Cu3Al2 (space group C2/m, No. 12); LDA; near-Fermi-level density of states (DOS, window half-width ≈ 0.2 eV): 0.202 states/eV per atom
Fe3NiP2 (space group Pmn21), (100) surface, 7.0 Å film; WC; near-Fermi-level density of states (DOS, window half-width ≈ 0.2 eV): 0.815 states/eV per atom; spin polarisation of the electronic states near the Fermi level: -33.36 %; maximum spin magnetic moment on a single atom: 2.500 Bohr magnetons
Sr2CuO4 (space group I4/mmm, No. 139); PBEsol+D3; near-Fermi-level density of states (DOS, window half-width ≈ 0.2 eV): 0.645 states/eV per atom
RhAsI (space group P3m1, No. 156), two-dimensional crystal, 2-layer; PBE; near-Fermi-level density of states (DOS, window half-width ≈ 0.2 eV): 0.583 states/eV per atom
Pd2GeSi (space group Pmc21); PBE; near-Fermi-level density of states (DOS, window half-width ≈ 0.2 eV): 0.279 states/eV per atom
ordered Zr0.5Ti0.5N (space group P-6m2, No. 187), (11-20) slab, t_film = 6.1 Å; PBEsol; near-Fermi-level density of states (DOS, window half-width ≈ 0.2 eV): 0.591 states/eV per atom
LiCuPb (space group P6_3/mmc, No. 194), (11-20) slab, t_film = 9.3 Å; PBE; near-Fermi-level density of states (DOS, window half-width ≈ 0.2 eV): 0.474 states/eV per atom
WTiN2 (space group P-3m1, No. 164), (10-10) slab, t_film = 7.3 Å; PBEsol; near-Fermi-level density of states (DOS, window half-width ≈ 0.2 eV): 0.522 states/eV per atom
Ag (space group Fm-3m), (111) surface, 4.7 Å film; rev-vdW-DF2 (remark: doubtful); near-Fermi-level density of states (DOS, window half-width ≈ 0.2 eV): 0.297 states/eV per atom
ordered TiCl1.5Br1.5 (space group R3, No. 146); PBE+D3(BJ); near-Fermi-level density of states (DOS, window half-width ≈ 0.2 eV): 0.708 states/eV per atom; spin polarisation of the electronic states near the Fermi level: 99.99 %; maximum spin magnetic moment on a single atom: 0.771 Bohr magnetons
Ga3N2As (space group Imm2, No. 44); PBEsol; near-Fermi-level density of states (DOS, window half-width ≈ 0.2 eV): 0.055 states/eV per atom
Si2CGe (space group P3m1, No. 156), (11-20) slab, t_film = 5.2 Å; PBE; near-Fermi-level density of states (DOS, window half-width ≈ 0.2 eV): 0.459 states/eV per atom